{"formula": "VF2", "sg": "Pnma", "xc": "r²SCAN+U", "net magnetic moment μ [μ_B/atom]": 0.0}